Simulation summary

Zn2 cluster on defective freestanding 1L-MoS2, with 1 of every 16 top-face S atoms missing (lowest form found, unreacted with the surface) was studied in rev-vdW-DF2 (remark: the same calculation in r2SCAN+rVV10 missed its lab check; a cluster changed between flat and heaped in this method; the flat form isn't level), where its E_form per atom (vs. bulk metal) equals 0.44 eV and its energy released per atom on forming the adsorbed cluster from free gas-phase atoms (positive if exothermic) equals 0.67 eV.

Within r²SCAN with HSE06 band edges, a Sc-on-B substitution (Sc_B) in zinc-blende BN (in the growth that favours it most, with chemical potentials relative to the elements of -2.06 eV for Sc and -0.33 eV for B) (remark: not converged with the cell's size; the defect may not keep this charge in a larger cell; not checked against measurements) is found to have a formation energy (charge -1, Fermi level at VBM) of 14.11 eV.

the TS of the ligand exchange SnH(CH3)3(g) + AlH3(g) → SnH2(CH3)2(g) + AlH2(CH3)(g) (singlet path) was studied in ωB97X-D3(BJ), where its interatomic distance R(Sn-C) of the cleaving bond equals 2.53 angstrom, its Mayer bond order of the breaking Sn–C bond equals 0.43, its interatomic distance R(Al-H) of the cleaving bond equals 1.66 angstrom, its Mayer bond order of the breaking Al–H bond equals 0.57, its interatomic distance R(Sn-H) of the incipient bond equals 2.02 angstrom and its Sn–H Mayer bond order (forming bond) equals 0.32.

a single manganese atom on the clean, distorted (100) face of cubic TaN was studied in rev-vdW-DF2 (remark: the same calculation in r2SCAN+rVV10 missed its lab check on barriers; a soft, vacancy-free slab, unlike the real crystal), where its Ed (hopping, easiest direction) equals 0.396 eV and its hopping diffusion barrier along the second easiest direction equals 0.437 eV.

Within HSE06 ΔSCF on r²SCAN+rVV10 geometries, an F atom (bonded to Si; F-Si 1.63 Å) of intact adsorbed SiF4 on bare (-111) surface of monoclinic HfO2 (coverage 0.76 per nm²) (remark: not checked against measurements; at best metastable, as a reacted form is lower) is found to have a F 1s XPS chemical shift referenced to the F atom bonded to Si in the free SiF4 molecule of -3.90 eV.

Within HSE06-D3(BJ)//r²SCAN+rVV10, the reaction NH3(g) + Cl* → NH2* + HCl(g) (exchange with a surface group; the molecule's H atom bonds to the surface group's Cl atom, and the rest of the molecule stays on the surface) at a surface Al atom on otherwise clean AlN(10-10) (a neighbouring N bears H, 1.23 nm² cell) (remark: not checked against measurements; a higher saddle may lie on the way; the barrier may be largely the molecule's release from another site) is found to have an activation energy from the adsorbed state of 3.10 eV, a ΔE‡ relative to separated reactants of 0.91 eV, a backward activation energy from the adsorbed product complex of 0.28 eV and an overall barrier height including desorption, max(Ej − Ei) over all states i and later states j of 3.66 eV.

Within r²SCAN+rVV10, Ni_4/β-Si3N4(10-10) with surface NH2 and NH densities of 4.5 and 4.5 nm⁻², respectively (lowest flat-lying form) (remark: a lower flat form between the capping groups may have been missed) is found to have a min. d(Ni–Ni), intracluster of 2.22 angstrom, a shortest distance to a surface N atom of 1.94 angstrom, a net atomic charge summed over the cluster, Bader method of -0.09 e, a ms of the cluster (Hirshfeld, net) of 3.9 μB and an adhesion energy of the cluster to the support, without cluster relaxation energy (positive = attractive) of 3.56 eV.

Within r²SCAN, titanium-doped Zn2SnO4 (P4122) (Ti on 3.12% of Zn sites, 7.7 × 10²⁰ Ti atoms per cm³) (periodic array of neutral dopants, site beside 6 O, at the undoped r2SCAN lattice, no spin-orbit coupling) (remark: not checked against measurements; one dopant per cell can't show mixed charge states) is found to have a number of free electrons per dopant atom of 1.

Within r²SCAN, Al3Sc in #221 (L12 structure, in compression along [110], other stresses relaxed) (remark: past the first instability in r2SCAN) is found to have a true stress in compression at 30% strain of 211.4 GPa.

An ordered alloy with Al on 1 of 8 Ga sites in GaAs in F-43m (neutral Ga7AlAs8 cell of symmetry F-43m, in shear on (111) along [11-2], other stresses relaxed) was studied in RPBE, where its shear stress (true) at 21% applied shear strain equals 4.64 GPa, its shear stress (true) at 24.5% applied shear strain equals 4.98 GPa, its shear stress (true) at 28% applied shear strain equals 5.20 GPa, its shear stress (true) at 31.5% applied shear strain equals 5.31 GPa, its shear stress (true) at 35% applied shear strain equals 5.27 GPa and its shear stress (true) at 38.5% applied shear strain equals 5.15 GPa.

Within DD-PBE0 on HSE06 geometries, Mn on Ga's site next to Zn on Ga's site in wurtzite GaN in P63mc (charge 0, spin 3/2, about Cs symmetry, nucleus: Ga with 4 N at 1.93 to 1.97 Å, 3.17 Å from the atom with the most spin, mean of 2 alike) (remark: the isotropic part lacks core polarization) is found to have a ⁶⁹Ga isotropic hyperfine coupling of 31.1 MHz and a ⁶⁹Ga anisotropic hyperfine parameter b (A∥ = a + 2b) of 1.94 MHz.

gaseous InF3(OMe2) (name: (dimethyl ether)trifluoroindium) was studied in CCSD(T)//ωB97X-D3(BJ) (remark: not checked against measurements), where its IE_v equals 12.27 eV, its adiabatic ionisation energy (cation relaxes to weakly associated fragments) equals 10.62 eV, its vertical EA equals 0.17 eV, its AEA (anion consists of loosely bound fragments) equals 1.51 eV and its VDE of the anion (dissociated into weakly bound fragments) equals 3.86 eV.

P in place of Al at the NiAl(110)/2L graphene coincidence interface (one solute atom per 1.04 nm², matched at 9:20 surface cells, rotated by 30°, graphene strained by 0.8% and -1.2%) was studied in r²SCAN+rVV10 (remark: not checked against measurements; an idealized interface, with no sites tried inside the graphene), where its bulk-to-free-surface segregation energy of a substitutional solute, bulk NiAl to NiAl fracture surface (negative ⇒ segregation favoured) equals -1.09 eV.

Within r²SCAN + T-matrix and Boltzmann transport, interstitial Cu in diamond cubic Si in Fd-3m (neutral, 1 unpaired electron, 1e20 defects/cm³) (remark: this method missed its lab check; leaves out scattering by the defect's spin or reorientation; sensitive to a small gap between the defect's levels) is found to have a phononic thermal conductivity kph at 200 K of 112 W/m·K, a phononic thermal conductivity kph at 400 K of 63.6 W/m·K and a phononic thermal conductivity kph at 600 K of 45.0 W/m·K.

The Mo interstitial (Mo_i) in ferroelectric LiTaO3 (in the growth that favours it most, with chemical potentials relative to the elements of 0 eV for Mo) was studied in r²SCAN with HSE06 band edges (remark: a lower state may be missing; not checked against measurements), where its formation energy (charge +1, Fermi level at VBM) equals -0.34 eV.

vacant Ga site near the interface of pseudomorphic Al0.5Ga0.5N on GaN(0001) (3.6 Å into the GaN from interface 1, the Ga face, (0001), of GaN against Al0.5Ga0.5N, at a site bonded to 4 N) was studied in HSE (remark: one site in one model; the defect moves or rebonds away from this site; includes a wider rearrangement of the stack; this method missed its lab check), where its effective correlation energy U_eff at charge state +3 equals 0.75 eV.